When a surface N atom (bonded to 2 Si, and to Zr of the adsorbate; 0.2 Å below the adsorbate-free surface's top heavy atom; one of 3 alike) beside intact adsorbed Zr(NMe2)4 on bare (0001)-oriented β-Si3N4 surface (adsorbed at a surface density of 0.67 × 10¹⁴ per cm²) is calculated with PBEsol ΔSCF on r²SCAN+rVV10 geometries (remark: its lab check passed, but had no case like this; the surface is metastable, as it has a lower form; partly dissociated, with a bond stretched by over 18%), the N 1s core-level binding energy (CLBE, from the surface's pre-adsorption vacuum level, aligned to one measured peak) is 402.15 eV and the N 1s BE shift from the substrate signal is -0.66 eV.